Calculated properties

| Compound | Symmetry | System | Functional | max. atomic spin moment m_s [μB] | Total energy with respect to the ferromagnetically initialised state [meV per Fe atom] |
|---|---|---|---|---|---|
| LiFeSn2O6 | R3 | spins 120° spiral | HSE06 hybrid DFT | 4.193 | 0.076 |